crystal	case	theory	remark	filled Kohn-Sham defect level relative to the conduction band minimum, charge 0 [eV]
V_O defect in amorphous InGaZnO₄ generated with a cooling rate of 270 K/ps	mean over 3 sites with 2 In + 1 Ga + 1 Zn around the O site	DFT-HSE06	a learned potential made the glass; probably too shallow; leaves out levels buried in the valence band; some of its traps are shallow in r2SCAN, and may ionise in a larger cell	-1.14